First-principles data

K2TaNbO6 (space group P4/mmm), neutral H interstitial, 30-atom cell by GGA-PBE (remark: doubtful: the moment doesn't fit the electron count, so bands are partly filled on this k-mesh) → net magnetic moment of the simulation cell (spin only) 0.603 μ_B, highest spin magnetic moment among all atomic sites 0.227 μ_B
rutile GeO2 (space group P42/mnm), P substituting for O, under -2% of biaxial strain in the (001) plane, 1 in 16 by LDA → net magnetic moment of the simulation cell (spin only) 0.999 μ_B, highest spin magnetic moment among all atomic sites 0.574 μ_B
monoclinic ordered Ge₁.₅Si₁.₅N₄ (space group Cc), germanium-site vanadium (site 2 of 3), 1 out of 6 by LDA (remark: doubtful) → net magnetic moment of the simulation cell (spin only) 1 μ_B
M'-type YTaO₄, oxygen-site hydrogen (3-fold site), 1 out of 16 by GGA-PBEsol → net magnetic moment of the simulation cell (spin only) 1 μ_B, highest spin magnetic moment among all atomic sites 0.541 μ_B
orthorhombic AgAuF₄ (space group Fmmm), silver-site lead, 1 out of 4 by r²SCAN+D3(BJ) → net magnetic moment of the simulation cell (spin only) 1 μ_B, highest spin magnetic moment among all atomic sites 0.166 μ_B
trigonal ordered Hg₀.₅Zn₀.₅S (space group P3m1), mercury-site silver (site 1 of 2), 1 out of 8 by HSE (remark: doubtful) → net magnetic moment of the simulation cell (spin only) 0.000 μ_B, highest spin magnetic moment among all atomic sites 0.000 μ_B
trigonal Ga₄Al₂N₃P₃ (space group P3m1), neutral phosphorus antisite on the gallium site (site 2 of 4), 36-site supercell by PBE+D3 (remark: doubtful) → net magnetic moment of the simulation cell (spin only) 0.125 μ_B, highest spin magnetic moment among all atomic sites 0.021 μ_B
gamma-Si3N4 (space group Fd-3m), In substituting for Si (6-fold site), 1 in 12 by GGA-PBE (remark: doubtful) → net magnetic moment of the simulation cell (spin only) 0.444 μ_B, highest spin magnetic moment among all atomic sites 0.029 μ_B
alpha-Mn₃O₄, oxygen-site nitrogen, 1 out of 16 by r²SCAN (remark: not the ground state) → net magnetic moment of the simulation cell (spin only) 51 μ_B, highest spin magnetic moment among all atomic sites 3.961 μ_B
monoclinic Si (space group C2/m), neutral single vacancy (site 3 of 4), 48-site supercell by HSE (remark: doubtful) → net magnetic moment of the simulation cell (spin only) 0.002 μ_B
Ga3B2As5 (space group Cm), neutral B interstitial, 30-atom cell by r²SCAN+D3(BJ) (remark: doubtful: the moment doesn't fit the electron count, so bands are partly filled on this k-mesh) → net magnetic moment of the simulation cell (spin only) 0.845 μ_B, highest spin magnetic moment among all atomic sites 0.158 μ_B
trigonal ZnGeN₂ (space group P3m1), nitrogen-site carbon (next to 1 Ge and 3 Zn), 1 out of 18 by GGA-PBE (remark: doubtful: the moment doesn't fit the electron count, so bands are partly filled on this k-mesh) → net magnetic moment of the simulation cell (spin only) 0.704 μ_B, highest spin magnetic moment among all atomic sites 0.144 μ_B
orthorhombic GaN (space group Cmc2₁), gallium-site zinc, biaxial ε∥ = -1.2% on (112̄0), doping level 1/16 by PBEsol0 (remark: doubtful) → net magnetic moment of the simulation cell (spin only) 0.250 μ_B, highest spin magnetic moment among all atomic sites 0.053 μ_B
MgCdZn4O6 (space group P3m1), Mn substituting for Zn (site 2 of 4), 6.25% Mn by GGA-PBEsol (remark: doubtful: the moment doesn't fit the electron count, so bands are partly filled on this k-mesh) → net magnetic moment of the simulation cell (spin only) 4.874 μ_B, highest spin magnetic moment among all atomic sites 4.217 μ_B
rhombohedral GaAlO₃ (space group R32), neutral aluminum-site vacancy, 40-site supercell by PBEsol+D3(BJ) → net magnetic moment of the simulation cell (spin only) 3 μ_B, highest spin magnetic moment among all atomic sites 0.365 μ_B
rhombohedral AgCrSe₂ (space group R3m), silver-site lead, biaxial ε∥ = +1% on (0001), doping level 1/7 by AM05 → net magnetic moment of the simulation cell (spin only) 22 μ_B, highest spin magnetic moment among all atomic sites 3.415 μ_B
YScIn2N4 (space group R3m), O substituting for N (next to 3 In and 3 Sc), 25% O by GGA-PBEsol (remark: doubtful) → net magnetic moment of the simulation cell (spin only) 0.258 μ_B, highest spin magnetic moment among all atomic sites 0.069 μ_B
cubic BaZrO₃ (space group Pm3̄m), zirconium-site iron, 1 out of 8 by SCAN (remark: doubtful: the moment doesn't fit the electron count, so bands are partly filled on this k-mesh) → net magnetic moment of the simulation cell (spin only) 2.175 μ_B, highest spin magnetic moment among all atomic sites 1.950 μ_B
rhombohedral Sc₄Y₂O₉ (space group R3), neutral scandium-site vacancy (5-fold site), 60-site supercell by r²SCAN → net magnetic moment of the simulation cell (spin only) 1 μ_B, highest spin magnetic moment among all atomic sites 0.491 μ_B
GeSe, germanium-site aluminum in a sheet, doped with 12.5% aluminum by GGA-PBEsol (remark: doubtful) → net magnetic moment of the simulation cell (spin only) 0.108 μ_B, highest spin magnetic moment among all atomic sites 0.014 μ_B
monoclinic Cs₂BiSbO₄ (space group C2), oxygen-site nitrogen (next to 1 Sb), doped with 25% nitrogen by rSCAN → net magnetic moment of the simulation cell (spin only) 1 μ_B, highest spin magnetic moment among all atomic sites 0.327 μ_B
CaS (space group F-43m), P substituting for S, 1 in 16 by WC → net magnetic moment of the simulation cell (spin only) 1 μ_B, highest spin magnetic moment among all atomic sites 0.261 μ_B
rhombohedral YAgF₄ (space group R3̄m), yttrium-site lead, 1 out of 4 by GGA-PBE → net magnetic moment of the simulation cell (spin only) 1 μ_B, highest spin magnetic moment among all atomic sites 0.184 μ_B
tetragonal BaCaW₂O₈ (space group I4̄), calcium-site indium, 1 out of 4 by GGA-PBE → net magnetic moment of the simulation cell (spin only) 0.999 μ_B, highest spin magnetic moment among all atomic sites 0.435 μ_B